First-principles data

Crystal; Case; Theory; Remark; O-H bond distance [angstrom]; O-Hf bond distance [angstrom]; Bond length between surface O and adsorbate Sn [angstrom]
amorphous HfO2 with 6.7 OH groups/nm²; "surface O atom (bonded to H and Hf, and to Sn of the adsorbate; level with the adsorbate-free surface's top heavy atom; one of 2 alike) beside intact adsorbed SnCl4, at a coverage of 0.84/nm²"; r²SCAN+rVV10; one small patch, and a learned potential made the glass; 0.97; 2.15; 2.13